First-principles data

| formula | space group | method | remark | electron band mass [m_e] |
|---|---|---|---|---|
| NaAl2S3I | Cm, no. 8 | DFT-PBEsol | - | 0.35 |
| Ba2TlInBr5Cl | P1, no. 1 | DFT (r2SCAN) | doubtful | 1.28 |